Compound; Space group; Method; Remark; Magnetic moment [Bohr magnetons per atom]
Cs9Mo6Re5O40; P1; r2SCAN; -; 0.00
Tl2PbSe2; P-3m1; r2SCAN+rVV10; -; 0.00
LiCe2N3; Immm; r2SCAN+rVV10; -; 0.00
Ba2Ir2I; R-3m; PBE; -; 0.08
CuCd; Fd-3m; r2SCAN; -; 0.00
Mg2OsH6; Fm-3m; r2SCAN+D3; -; 0.00
CsPSe3; Pbcm; r2SCAN+rVV10; -; 0.00
CdCN2 (cadmium carbodiimide); I-4m2; r2SCAN; -; 0.00
Na2PtH2; Immm; r2SCAN; -; 0.00
SrCaZr2O6; Pmc2_1; r2SCAN; -; 0.00
SrBeF4 (strontium tetrafluoroberyllate); Pna2_1; r2SCAN; -; 0.00
NaAsTe2; C2; r2SCAN+rVV10; -; 0.00
Ir2PtBe; P4mm; r2SCAN; the magnetic order is undecided; 0.00
Ta6AuGa; Pm-3; PBEsol; -; 0.00
CuAsSe; Pnma; r2SCAN; -; 0.00
orthorhombic lithium indium disulfide; -; HSE06+D3; -; 0.00
BaPb2As2; R-3m; rev-vdW-DF2; -; 0.00
PmErIn2Te4; R-3m; r2SCAN; 4f moments left out; 0.00
LuRh3B; Pm-3m; r2SCAN+rVV10; the magnetic order is undecided; 0.08
LuTaC2; R-3m; r2SCAN; -; 0.00
RbNbO3; Pbcm; r2SCAN; -; 0.00
CrTeCl; I4_1md; r2SCAN+rVV10; the magnetic order is undecided; 1.00
CaRuB; P4/nmm; PBEsol; -; 0.00
NbTc2Si; Fm-3m; PBE; -; 0.00
Na2AgSn; R3m; r2SCAN; -; 0.00
LiPd; R-3m; r2SCAN; -; 0.00
Bi2Ta3S6; P6_3/mcm; optB86b-vdW; -; 0.00
Fe3Pd; Fm-3m; r2SCAN; -; 2.31
KAgZnAs4; I-4m2; r2SCAN+rVV10; -; 0.00
Tl2ICl; Fm-3m; r2SCAN+rVV10; -; 0.00
NbSe4; C2/c; r2SCAN; -; 0.00
LiSi8; P-43m; r2SCAN; -; 0.00